First-principles data

Within revPBE, Al5CuAg4 [P-6m2] is found to have an electronic DOS in a window of about ±0.2 eV centered on the Fermi energy of 0.275 states/eV per atom.
Within GGA-PBEsol, Cu4NaSe3 [P4/mmm] is found to have an electronic DOS in a window of about ±0.2 eV centered on the Fermi energy of 0.353 states/eV per atom, an elastic stiffness c11 of 77.42 GPa, an elastic stiffness c12 of 29.53 GPa, an elastic stiffness c13 of 46.17 GPa, an elastic stiffness c33 of 70.55 GPa and an elastic stiffness c44 of -2.35 GPa.
Fe3NiP4 [Cm] was studied in GGA-PBE, where its electronic DOS in a window of about ±0.2 eV centered on the Fermi energy equals 0.539 states/eV per atom, its spin polarization around the Fermi energy equals -41.43 % and its maximum site-projected spin moment equals 0.799 μ_B.
Within GGA-PBEsol, BaPCl [I4mm] (on the lattice of CaPCl) (remark: doubtful) is found to have an electronic DOS in a window of about ±0.2 eV centered on the Fermi energy of 0.141 states/eV per atom.
Within GGA-PBEsol, L12 AuPd3 (+1% biaxial strain in the (110) plane) is found to have an electronic DOS in a window of about ±0.2 eV centered on the Fermi energy of 1.282 states/eV per atom, a strain energy of 2.638 meV/atom and an average of the two in-plane principal stresses (tension taken as positive) of 2.727 GPa.
Mo2Ti [Fmmm] (+2% uniaxial strain along [010], other dimensions held) was studied in GGA-PBEsol, where its electronic DOS in a window of about ±0.2 eV centered on the Fermi energy equals 1.058 states/eV per atom and its mean carrier speed at the Fermi energy equals 4.496 10⁵ m/s.
Within GGA-PBE, Bi2Na3 [C2/c] (-2.4% uniaxial strain along [100]) (remark: doubtful) is found to have an electronic DOS in a window of about ±0.2 eV centered on the Fermi energy of 0.291 states/eV per atom.
Within GGA-PBEsol, an ultrathin sheet of NbS2 (niobium disulphide) (-1.5% uniaxial strain in its plane, at right angles to a shortest lattice vector) is found to have an electronic DOS in a window of about ±0.2 eV centered on the Fermi energy of 0.826 states/eV per atom, a strain energy of 1.986 meV/atom and a uniaxial stress as force per unit width (positive for tension) of -1.397 N/m.